Computed values

Task: estimate the r2SCAN+rVV10 result for Pr3Pt2 (space group R-3, no. 148).
Answer: ħω_p (largest principal component) 2.11 eV and plasma frequency spread Δω_p (max − min) 0.00 eV

Q: What does r2SCAN+rVV10 give for Li2PtRh (space group P-6m2, no. 187)?
A: The ħω_p (largest principal component) is 8.46 eV and the plasma frequency spread Δω_p (max − min) is 7.33 eV.

Q: What does r2SCAN+rVV10 give for AcBaTe4 (space group P4mm, no. 99)?
A: The ħω_p (largest principal component) is 4.96 eV and the plasma frequency spread Δω_p (max − min) is 3.67 eV.

Q: What does r2SCAN+rVV10 give for Ba3N3Re (space group P6_3/m, no. 176)?
A: The ħω_p (largest principal component) is 1.58 eV and the plasma frequency spread Δω_p (max − min) is 0.31 eV.

Task: estimate the r2SCAN+rVV10 result for Nb3Te4 (space group P6_3/m, no. 176).
Answer: ħω_p (largest principal component) 2.70 eV and plasma frequency spread Δω_p (max − min) 2.19 eV

Q: What does r2SCAN+rVV10 give for CaPtGe2 (space group Cmcm)?
A: The ħω_p (largest principal component) is 4.65 eV and the plasma frequency spread Δω_p (max − min) is 1.72 eV.

Q: What does r2SCAN+rVV10 give for Ba2CaCu2O7Tl (space group P4/mmm, no. 123)?
A: The ħω_p (largest principal component) is 2.94 eV and the plasma frequency spread Δω_p (max − min) is 2.33 eV.